According to HSE06, C replacing O next to C replacing O (C_O–C_O) in monoclinic zirconia (P2₁/c, no. 14) (charge +1, spin 1/2, on the O site with 3 Zr at a mean 2.09 Å and the O site with 3 Zr at a mean 2.09 Å, about C1 symmetry, nucleus: Zr with 6 O at 2.04 to 2.29 Å and 1 C at 2.36 Å, 3.27 Å from the atom with the most spin) (remark: hardly checked against measurements for such a metal; much of the isotropic part may be the PAW potential's error; the isotropic part is numerically unsure by about 3 MHz; the orbital term is left out, and may be large; the isotropic part lacks core polarization) has an a_iso(⁹¹Zr) of -24.2 MHz.
According to PBEsol on HSE06 geometries, P replacing Si next to P replacing Si (P_Si–P_Si) in zircon-type ZrSiO₄ (charge +1, spin 1/2, about Cs symmetry, nucleus: Zr with 8 O at 2.18 to 2.37 Å, with the most spin) (remark: hardly checked against measurements for such a metal; this charge is never the stable one; much of the isotropic part may be the PAW potential's error; the isotropic part is numerically unsure by about 3 MHz; the orbital term is left out, and may be large; the isotropic part lacks core polarization) has an a_iso(⁹¹Zr) of 91.2 MHz.
According to DD-PBE0 on HSE06 geometries, C on N's site next to Zr on Al's site in wurtzite AlN (P63mc) (charge -1, spin 1/2, about Cs symmetry, nucleus: Zr with 4 N at 2.09 to 2.78 Å and 1 C at 2.14 Å, part of the defect and with the most spin) (remark: hardly checked against measurements for such a metal; much of the isotropic part may be the PAW potential's error; the isotropic part is numerically unsure by about 3 MHz; the orbital term is left out, and may be large; the isotropic part lacks core polarization) has an a_iso(⁹¹Zr) of 64.5 MHz.